With r2SCAN-D4//ωB97X-D3(BJ), we obtain for the product complex of the gas-phase oxygen transfer CoCp(CO) + N2O → CoOCp(CO) + N2 (triplet) (remark: not checked against measurements) a 298 K enthalpy referenced to the isolated reactants of -143.5 kJ mol⁻¹.
With r2SCAN-D4//ωB97X-D3(BJ), we obtain for the reactant complex (RC) for the ligand-exchange reaction IrCl(CO)3 + AlH3 → IrH(CO)3 + AlH2Cl in the gas phase (singlet) (remark: not checked against measurements) a 298 K enthalpy referenced to the isolated reactants of -53.1 kJ mol⁻¹.